DFT results

Task: estimate the r²SCAN+rVV10 result for the reaction Ge2H5* → GeH2* + GeH3* (decomposition of an adsorbed fragment; the group's GeH3 moves to a surface Si atom that is bonded to its site, and its Ge atom bonds to a surface Si atom that is bonded to its site) at neighbouring atoms of two dimers in one row (Si-Ge2H5 and Si-H) on Si(001)-(2×1), bare except at the reaction site (surface supercell of 2.36 nm²) (remark: this method missed its lab check on barriers; a state with two lone dangling bonds may have a lower, spin-polarized form).
Answer: activation energy barrier (E_a) 0.52 eV and activation energy of the reverse reaction 0.69 eV

Q: What does ωB97M-V//r²SCAN+rVV10 with a CCSD(T) cluster correction give for the reaction O-H* + SiMe3(OMe) + MeNH2 → O-SiMe3* + MeOH + MeNH2 (first ligand exchange) on α-cristobalite SiO₂(101) with 4.9 single Si-OH groups per nm² (surface supercell of 1.63 nm²) (remark: r2SCAN+rVV10 missed its lab check on barriers; the saddle may be that of another motion)?
A: The activation energy from the adsorbed state is 1.19 eV, the E_TS relative to separated reactants is -0.41 eV, the backward barrier from the adsorbed products is 1.11 eV and the E_a,overall incl. desorption (largest energy increase from any state to a later one) is 1.33 eV.